Computed values

1. cubic BaSnO₃: r2SCAN+rVV10 bulk elastic modulus 164 GPa; vs experiment: bulk modulus 145.87 GPa (ceramic, 298 K, 95% dense, derived from measured E and G)
2. CaCuAs2 in Pnma: DFT (r2SCAN) bulk elastic modulus 62 GPa